DFT results

Compound	Symmetry	System	Functional	Remark	Result
red copper oxide	Pn-3m, #224	(111) surface plane, slab thickness = 9.9 Å	DFT (PBE)	-	specific surface energy 0.74 J m-2
lanthanum trialuminide	-	(0001) thin film, thickness ≈ 9 Å	r2SCAN+rVV10	doubtful	electronic density of states near the Fermi level (within about 0.2 eV) 0.525 states/eV per atom